Computed values

Crystal  Case  Functional  Remark  Result
bare W(110)  N atom (bonded to 3 F, and to W of the surface) of intact adsorbed NF3, coverage 0.88 per nm²  r2SCAN ΔSCF on r2SCAN+rVV10 geometries  not checked against measurements; at best metastable, as a reacted form is lower  work-function-corrected N 1s binding energy shift vs. N with 3 bonded F neighbours in NF3 vapour (Φ of the adsorbate-free surface added) -4.32 eV; initial-state N 1s binding energy shift (vs. N bound to 3 F in gaseous NF3, work function of the adsorbate-free surface added) 1.34 eV; final-state (FS) term of the N 1s CLS (ref. N bound to 3 F in NF3 gas, adsorbate-free surface WF added) -5.66 eV
amorphous InGaZnO4 with a surface OH density of 6.9 nm⁻²  N atom (in C12H33HfN4; bonded to H, 2 C and Hf) of reacted Hf(NEtMe)4 (turned into C12H33HfN4 (with H from the slab, on Ga and O)), coverage 0.43 × 10¹⁴ cm⁻²  PBEsol ΔSCF on r2SCAN+rVV10 geometries  not checked against measurements; one small patch, and a learned potential made the glass; the surface is metastable, as it has a lower form; other products may be lower  N 1s CLS (reference: N bound to 2 C and 1 Hf in gas-phase TEMAHf) 1.51 eV
amorphous HfO2 with a surface OH density of 6.7 nm⁻²  N atom (bonded to H and 2 C, and to Hf of the surface) of intact adsorbed HNEtMe, coverage 0.84 × 10¹⁴ cm⁻²  PBEsol ΔSCF on r2SCAN+rVV10 geometries  not checked against measurements; one small patch, and a learned potential made the glass  core-level N 1s binding-energy shift (relative to N bonded to H and 2 C in gaseous HNEtMe) -0.22 eV
pristine Cu(111)  N atom (in C2H6N; bonded to 2 C, and to 2 Cu of the surface) of the adsorbed product of the step Ta(NMe2)5 → Ta(NMe2)4* + NMe2*, coverage 1.14 × 10¹⁴ cm⁻²  PBEsol ΔSCF on r2SCAN+rVV10 geometries  not checked against measurements; the product may have lower forms; the hole is probably overscreened in this small cell  core-level N 1s binding-energy shift (relative to N bonded to 2 C and Ta in gaseous Ta(NMe2)5, a mean over 5 such atoms, after adding the adsorbate-free surface's work function) -0.08 eV